Computed values

[r2SCAN] ZrNbCu2Si4 (space group P4mm), Sc substituting for Zr, 1 in 4: density of states N(E) averaged over approximately E_F ± 0.4 eV = 0.241 states/eV per atom
[PBEsol] CoIr2Zr (space group C2/m): density of states N(E) averaged over approximately E_F ± 0.4 eV = 0.983 states/eV per atom, Voigt–Reuss–Hill shear modulus = 139.9 GPa, Young's modulus E in the Hill approximation = 357.3 GPa, ν (Hill average) = 0.277, v_L (polycrystal) = 5.416 km s⁻¹, isotropic aggregate V_S = 3.009 km s⁻¹
[mBEEF] MgZr3 (space group P4/mmm), neutral Zr vacancy (next to 12 Zr), 36-atom cell: density of states N(E) averaged over approximately E_F ± 0.4 eV = 1.026 states/eV per atom
[r2SCAN] Ru2Ag3LiO6 (space group C2/m), Nb substitutional on Ru, 1 out of 6 (remark: doubtful: two programs disagree under PBEsol): density of states N(E) averaged over approximately E_F ± 0.4 eV = 0.198 states/eV per atom, net spin magnetization integrated over the cell = 9 μB, highest spin magnetic moment among all atomic sites = 1.295 μB